Computed values

Crystal, Functional, max. Si-H bond length (adsorbate) [angstrom], max. C-F bond length (adsorbate) [angstrom]
SiH2OC(CF3)(CHC(CF3)(O)) adsorbed on Ir(100), rev-vdW-DF2, 1.50, 1.36